Simulation summary

r²SCAN gives 2H-moly disulfide [P6₃/mmc, hexagonal] a temperature derivative of the conduction band minimum energy at 300 K without thermal expansion of -0.18 meV/K, a fixed-lattice zero-point renormalisation of the conduction band edge of -35 meV and a conduction band edge shift at 300 K (fixed lattice) of -68 meV. r²SCAN predicts that CuBe2GaTe4 [I-42m] has a temperature derivative of the conduction band minimum energy at 300 K without thermal expansion of -0.18 meV/K, a fixed-lattice zero-point renormalisation of the conduction band edge of -31 meV and a conduction band edge shift at 300 K (fixed lattice) of -70 meV. r²SCAN predicts that LaO₈V₂Y [I-4m2, tetragonal] has a temperature derivative of the conduction band minimum energy at 300 K without thermal expansion of -0.17 meV/K, a fixed-lattice zero-point renormalisation of the conduction band edge of -193 meV and a conduction band edge shift at 300 K (fixed lattice) of -216 meV. r²SCAN predicts that melilite-type Be₂GeO₇Pr₂ has a temperature coefficient of the valence band edge at 300 K (fixed lattice) of 0.43 meV/K, a zero-point renormalization of the valence band maximum at fixed lattice parameters of 343 meV and a VBM renormalization at 300 K without thermal expansion of 410 meV. r²SCAN predicts that β-iron disilicide has a temperature derivative of the conduction band minimum energy at 300 K without thermal expansion of -0.18 meV/K, a fixed-lattice zero-point renormalisation of the conduction band edge of -65 meV and a conduction band edge shift at 300 K (fixed lattice) of -94 meV. r²SCAN gives AlN₂Sc [Pmc2₁, orthorhombic] a temperature derivative of the conduction band minimum energy at 300 K without thermal expansion of -0.22 meV/K, a fixed-lattice zero-point renormalisation of the conduction band edge of -177 meV and a conduction band edge shift at 300 K (fixed lattice) of -216 meV. r²SCAN gives CdMgTe₂ [R3m, rhombohedral] a temperature coefficient of the valence band edge at 300 K (fixed lattice) of 0.30 meV/K, a zero-point renormalization of the valence band maximum at fixed lattice parameters of 36 meV and a VBM renormalization at 300 K without thermal expansion of 108 meV. r²SCAN predicts that rhombohedral tetraboron carbide [R-3m, rhombohedral] has a temperature derivative of the conduction band minimum energy at 300 K without thermal expansion of -0.07 meV/K, a fixed-lattice zero-point renormalisation of the conduction band edge of -87 meV and a conduction band edge shift at 300 K (fixed lattice) of -95 meV. r²SCAN gives SiC [P3m1] a temperature coefficient of the valence band edge at 300 K (fixed lattice) of 0.11 meV/K, a zero-point renormalization of the valence band maximum at fixed lattice parameters of 112 meV and a VBM renormalization at 300 K without thermal expansion of 127 meV. r²SCAN gives In₆O₁₂W [R-3, rhombohedral] a temperature derivative of the conduction band minimum energy at 300 K without thermal expansion of -0.25 meV/K, a fixed-lattice zero-point renormalisation of the conduction band edge of -126 meV and a conduction band edge shift at 300 K (fixed lattice) of -168 meV. r²SCAN predicts that CuAu-type As₂GaIn has a temperature derivative of the conduction band minimum energy at 300 K without thermal expansion of -0.05 meV/K, a fixed-lattice zero-point renormalisation of the conduction band edge of -7 meV and a conduction band edge shift at 300 K (fixed lattice) of -18 meV. r²SCAN predicts that alpha-phosphorus(V) nitride [C2/c, monoclinic] has a temperature coefficient of the valence band edge at 300 K (fixed lattice) of 0.16 meV/K, a zero-point renormalization of the valence band maximum at fixed lattice parameters of 222 meV and a VBM renormalization at 300 K without thermal expansion of 243 meV.